Simulation summary

Compound; Symmetry; System; Theory; Energy relative to the unstrained cell [meV/atom]; Uniaxial stress, positive in tension [GPa]
GaAlAsP; Pm; -4.5% uniaxial strain along [010], other dimensions held; PET-MAD-S 1.6 (machine-learned potential); 20.40; -7.011